Crystal & Space group & Case & Theory & Result \\
\hline
ScNi$_4$Cd & No. 216 & on the lattice of ScNi4Zn & WC & electronic density of states near the Fermi level (within about 0.2 eV) 0.657 states/eV per atom \\
TlCu$_2$Bi & No. 59 & - & HSEsol & electronic density of states near the Fermi level (within about 0.2 eV) 0.290 states/eV per atom \\
LiAgPtSn & No. 216 & - & DFT-PBEsol & electronic density of states near the Fermi level (within about 0.2 eV) 0.312 states/eV per atom; Fermi-surface average of v$_F$ 10.38 10⁵ m/s; isotropic shear modulus μ (Hill approximation) 19.71 GPa; VRH-averaged elastic modulus E 55.95 GPa; C$_{11}$ 117.2 GPa; C$_{12}$ 114.6 GPa \\
Nb2S & P4/nmm & +1% uniaxial strain along [110] & HSEsol & electronic density of states near the Fermi level (within about 0.2 eV) 0.471 states/eV per atom \\
Ti3Rh5 & P4/mmm & - & DFT-PBEsol & electronic density of states near the Fermi level (within about 0.2 eV) 0.866 states/eV per atom \\
Sr$_2$RuGa & No. 160 & - & M06-SX & electronic density of states near the Fermi level (within about 0.2 eV) 0.740 states/eV per atom; Fermi-surface average of v$_F$ 4.024 10⁵ m/s \\
FeSi & Pm-3m & at 6 GPa & TM & electronic density of states near the Fermi level (within about 0.2 eV) 0.319 states/eV per atom; Fermi-surface average of v$_F$ 1.772 10⁵ m/s \\
Pd$_3$Ag & No. 221 & - & DFT (LDA) & electronic density of states near the Fermi level (within about 0.2 eV) 1.066 states/eV per atom \\
delta-AuSn & - & +2% uniaxial strain along [1-100] & DFT (r2SCAN) & electronic density of states near the Fermi level (within about 0.2 eV) 0.321 states/eV per atom; Fermi-surface average of v$_F$ 11.83 10⁵ m/s; E$_{strain}$ 1.574 meV/atom; uniaxial tensile stress (negative in compression) 1.026 GPa \\
SiSn & No. 166 & - & DFT (r2SCAN) & electronic density of states near the Fermi level (within about 0.2 eV) 0.171 states/eV per atom \\
Cu$_2$PbSe$_2$Te & No. 44 & - & DFT (r2SCAN) & electronic density of states near the Fermi level (within about 0.2 eV) 0.589 states/eV per atom \\
MnRuNiAl & No. 216 & +2.25% uniaxial strain along [001], other dimensions held & hybrid DFT (HSE06) & electronic density of states near the Fermi level (within about 0.2 eV) 0.356 states/eV per atom; near-E$_F$ spin polarization 24.31 %; highest spin magnetic moment among all atomic sites 4.023 μ_B; E$_{strain}$ 5.223 meV/atom; uniaxial tensile stress (negative in compression) 5.601 GPa \\
MgHf$_2$Ir & No. 225 & - & DFT-PBEsol & electronic density of states near the Fermi level (within about 0.2 eV) 0.891 states/eV per atom; Fermi-surface average of v$_F$ 2.747 10⁵ m/s; isotropic shear modulus μ (Hill approximation) 28.77 GPa; VRH-averaged elastic modulus E 81.03 GPa; C$_{11}$ 191.0 GPa; C$_{12}$ 125.4 GPa \\
MoAlC & P4/nmm & on the lattice of NbAlC & WC & electronic density of states near the Fermi level (within about 0.2 eV) 0.501 states/eV per atom \\
Sc$_3$RhIn$_2$ & No. 123 & - & WC & electronic density of states near the Fermi level (within about 0.2 eV) 0.642 states/eV per atom \\
SiGe & No. 194 & - & DFT-PBEsol & electronic density of states near the Fermi level (within about 0.2 eV) 0.367 states/eV per atom; Fermi-surface average of v$_F$ 11.03 10⁵ m/s; energy relative to zinc blende 261.4 meV/atom \\